First-principles data

Crystal & Symmetry & Theory & Result \\
\hline
manganese ruthenium arsenide (MnRuAs6) & C2/m, No. 12 & DFT (r2SCAN) & bare plasma frequency ω_pl 1.11 eV; Fermi-surface rms average of v_F 3.62 ×10⁵ m/s; product of electrical resistivity ρ and carrier mean free path λ 162 ×10⁻¹⁶ Ω m²; lowest free-carrier plasma energy 1.06 eV; maximum Drude plasma frequency 1.17 eV; resistivity × MFP along the best axis 137 ×10⁻¹⁶ Ω m² \\
barium strontium silicide (BaSrSi4) & C2221, No. 20 & DFT (r2SCAN) & solar-weighted absorptance of an optically thick sample 50 %; visible light transmittance of a 10 nm film 16 %; hyperbolic window width 0.00 eV; average interband contribution to Im(ε) in the 800–2500 nm range 8.4 \\
Ba5GaSi2 & I4/mcm & DFT (r2SCAN) & electric field gradient V_zz at Ga -5.34 ×10²¹ V/m²; EFG asymmetry parameter η at the Ga site 0.00; unsigned quadrupole coupling constant (QCC) of Ga 22.1 MHz; highest ν_NQR(Ga) 11.0 MHz; electric field gradient V_zz at Si 1.96 ×10²¹ V/m²; EFG asymmetry parameter η at the Si site 0.09 \\
Ca6(Te2O6)(TeO3)2Br4 & C2/m & DFT (r2SCAN) & enthalpy of formation -2.21 eV/atom \\
zirconium telluride (Zr2Te) & C2/m, No. 12 & DFT (r2SCAN) & Re ε_r at 633 nm wavelength 6.3; ε_2 at 633 nm 22 \\
francium copper zirconium fluoride (Fr2Cu3ZrF12) & R-3m, No. 166 & hybrid DFT (HSE06) & magnitude of the largest Cu magnetic moment within atomic spheres 0.82 μ_B \\
C14H18Cl2CrN2 & P-1, No. 2 & r²SCAN+rVV10 & valence-band separation E_v1 − E_v2 within the VBM spin channel 0.06 eV; separation of the valence-band edges of the two spin channels 1.40 eV \\
yttrium palladium platinum boride (Y2Pd4Pt2B) & I4/mmm, No. 139 & DFT (r2SCAN) & color coordinate L* 78; a* (CIELAB colour) -1; color parameter b* -1; colour coordinate C* (CIELAB) 2 \\